DFT results

* NMe3 adsorbed on bare W(110), coverage 0.88 per nm², intact: r2SCAN+rVV10 min. d(N–W), adsorbate N to surface W 2.40 angstrom, largest C-N bond length change, adsorbed minus free molecule 0.033 angstrom